[GGA-PBE] tetragonal MgHgS2(110) surface in #123, 16.3 Å film: average nearest-neighbor distance ⟨d_NN⟩ = 2.651 Å, slab thickness between the outermost nuclei = 13.91 Å, minimum distance between any two atoms = 2.518 Å
[GGA-PBE] rhombohedral C4Si(10-11) surface in #166, 9.5 Å film (remark: doubtful: it includes the strain energy of another functional's geometry): specific surface energy = 2.1 J/m²
[GGA-PBE] hexagonal TaC in #186: density of states N(E) averaged over approximately E_F ± 0.4 eV = 0.367 states/eV per atom
[PBE+D3(BJ)] cubic perovskite CsCdF3, In_{Cd} defect, 1 in 7: calculated maximum gap around the Fermi energy = 3.158 eV, calculated HOMO-LUMO gap = 0.000 eV
[GGA-PBEsol] orthorhombic Ca3GeO in #74, H_{i}⁰ defect, 30-atom cell, from the pure elements: formation energy E_f = 0.5 eV
[LDA] rhombohedral InGaNAs(11-20) surface in #160, 5.7 Å film: specific surface energy = 0.9 J/m²
[optB88-vdW] trigonal Sn3SiGe4 in #156, V_{Ge}⁰ defect (site 2 of 4), 32-atom cell, from the pure elements (remark: doubtful: it includes the strain energy of another functional's geometry): formation energy E_f = 1.1 eV
[PET-OMAD-S (machine-learned potential)] orthorhombic SnSi2Ge3 in #44: cell volume per atom = 23 A^3/atom
[GGA-PBE] monoclinic SnGe2Te3 in #8: calculated electronic band gap = 0.5 eV
[GGA-PBE] wurtzite InAs, As_{In}⁰ defect, under -3% of biaxial strain in the (0001) plane, 36-atom cell: average outward displacement of the defect's nearest neighbors = -0.022 Å, largest displacement of a host atom = 0.122 Å
[GGA-PBEsol] monoclinic CsCrCl3(010) surface in #12, 10.7 Å film (remark: not the ground state): magnetic moment per atom = 0.8 μB/atom
[GGA-PBEsol] antifluorite K2PtCl6(110) surface in #225, 3.4 Å film: specific surface energy = 0.1 J/m²